monoclinic AgZnInSe₃ (Cm); r²SCAN; atomic volume 26.1 Å³ per atom
monoclinic HfVSi₄C₆ (Cm); MACE-MPA-0 (machine-learned potential); atomic volume 11.6 Å³ per atom
rhombohedral ZnVO₃ (R-3); GGA-PBEsol; atomic volume 9.9 Å³ per atom
tetragonal Pt₅AuP (P4/mmm); DFT-LDA; atomic volume 15.1 Å³ per atom
monoclinic HfZr₂CrC₄ (C2/m); MACE-MPA-0 (machine-learned potential); atomic volume 11.8 Å³ per atom
Y3AlTe6 (R-3), at 1 GPa; r²SCAN; atomic volume 31.9 Å³ per atom
monoclinic WSe₃O₁₂ (C2), uniaxially strained by -1% along [001]; PET-MAD-S 1.6 (machine-learned potential); atomic volume 9.6 Å³ per atom
trigonal CdSb₂O₆ (P-31m); GGA-PBEsol; atomic volume 12.9 Å³ per atom